Calculated properties

Compound & Case & Method & Remark & avg. bond length (stretching bonds) [angstrom] & Cartesian interatomic force constant along the bond [eV/Å²] \\
\hline
amorphous SiO2 with 4.1 OH per nm² & band of the C-H stretch of CH2 bonded to C and N (the lower in wavenumber of 2 such; one mode per cell) at the reacting site before the step O-H* + O-Hf(NEtMe)3* → (O)2Hf(NEtMe)2* + HNEtMe (earlier: Hf(NEtMe)4 binds at O-H and loses NEtMe as HNEtMe), 1.5 nm² cell & r²SCAN+rVV10 & one small patch, and a learned potential made the glass & 1.103 & 27.0 \\